First-principles data

[GGA-PBEsol] Mg3CTe [Pm-3m, no. 221], (001) biaxial strain, ε = -1.6%: crystal density = 4.065 g cm⁻³, average nearest-neighbor distance = 2.388 Å, shortest Te–neighbor distance in the first coordination shell = 3.103 Å, longest center-to-vertex distance in the Te coordination polyhedron = 3.146 Å, strain perpendicular to the (001) plane = 1.081 %
[SevenNet-0+D3(BJ) (machine-learned potential)] Au2S [Pn-3m] (remark: without LO-TO splitting): highest-frequency Γ mode without LO–TO splitting = 376 cm^-1